First-principles data

Q: What does MS-PBEl give for hcp Ti?
A: The DOS near EF (about ±0.4 eV) is 1.194 states/eV per atom.

Q: What does HSE06 give for the (001) Hf3TiIn surface (space group Cmcm, no. 63) (8.7 Å thick) (remark: doubtful: it includes the strain energy of another functional's geometry)?
A: The specific surface energy is 1.72 J/m².

Q: What does PBEsol give for a sheet of TiV2Se6?
A: The DOS near EF (about ±0.4 eV) is 0.512 states/eV per atom, the spin polarization ratio near the Fermi energy is 15.30 % and the maximum spin magnetic moment on a single atom is 0.704 Bohr magnetons.

Task: estimate the r2SCAN result for a neutral Pt-on-Co antisite defect in NbCo4Pt (space group F-43m, no. 216) (supercell size: 24 atoms).
Answer: mean outward NN displacement Δr around the defect 0.079 Å and largest host-atom relaxation distance 0.090 Å